DFT results

We ran r2SCAN+rVV10 on Zr3TiO8 (I-42m) and found that its elongation of the equilibrium crystal shape is 1, its flatness of the equilibrium crystal shape is 1.08, its fractional area of the dominant set of symmetry-equivalent faces on the Wulff polyhedron is 35 %, its mean surface energy of the equilibrium morphology is 1.64 J/m², its energy of formation of a 5 nm nanocrystal is -3.540 eV/atom and its Wulff shape sphericity Ψ is 0.96. We ran r2SCAN+rVV10 on Th6Mn23-type Lu6Fe23 and found that its elongation of the equilibrium crystal shape is 1, its flatness of the equilibrium crystal shape is 1, its mean surface energy of the equilibrium morphology is 2.164 J/m², its energy of formation of a 5 nm nanocrystal is 0.172 eV/atom and its Wulff shape sphericity Ψ is 0.95. When stannite copper zinc silicon sulfide (I-42m) is calculated with r2SCAN+rVV10, the elongation of the equilibrium crystal shape is 1, the flatness of the equilibrium crystal shape is 1.23, the fractional area of the dominant set of symmetry-equivalent faces on the Wulff polyhedron is 31.2 %, the mean surface energy of the equilibrium morphology is 0.80 J/m², the energy of formation of a 5 nm nanocrystal is -0.572 eV/atom and the Wulff shape sphericity Ψ is 0.96. When La3Ni4P4 (Immm) is calculated with r2SCAN+rVV10, the elongation of the equilibrium crystal shape is 1.13, the flatness of the equilibrium crystal shape is 1.031, the fractional area of the dominant set of symmetry-equivalent faces on the Wulff polyhedron is 32 %, the mean surface energy of the equilibrium morphology is 1.37 J/m², the energy of formation of a 5 nm nanocrystal is -1.001 eV/atom and the Wulff shape sphericity Ψ is 0.94. When Sr4MoO6 (R-3c) is calculated with r2SCAN, the elongation of the equilibrium crystal shape is 1.25, the flatness of the equilibrium crystal shape is 1, the mean surface energy of the equilibrium morphology is 0.95 J/m² and the energy of formation of a 5 nm nanocrystal is -2.665 eV/atom. We ran r2SCAN on Li3Rh2Ga3 (R3m) and found that its elongation of the equilibrium crystal shape is 1, its flatness of the equilibrium crystal shape is 1.15, its fractional area of the dominant set of symmetry-equivalent faces on the Wulff polyhedron is 50 %, its mean surface energy of the equilibrium morphology is 0.987 J/m², its energy of formation of a 5 nm nanocrystal is -0.454 eV/atom and its Wulff shape sphericity Ψ is 0.89. We ran r2SCAN on HfAu (P4/nmm) and found that its elongation of the equilibrium crystal shape is 1, its flatness of the equilibrium crystal shape is 1.09, its fractional area of the dominant set of symmetry-equivalent faces on the Wulff polyhedron is 39 %, its mean surface energy of the equilibrium morphology is 1.73 J/m², its energy of formation of a 5 nm nanocrystal is -0.315 eV/atom and its Wulff shape sphericity Ψ is 0.93. We ran r2SCAN+U on spinel zinc indate (Fd-3m) and found that its elongation of the equilibrium crystal shape is 1, its flatness of the equilibrium crystal shape is 1, its mean surface energy of the equilibrium morphology is 1.27 J/m², its energy of formation of a 5 nm nanocrystal is -1.713 eV/atom and its Wulff shape sphericity Ψ is 0.946.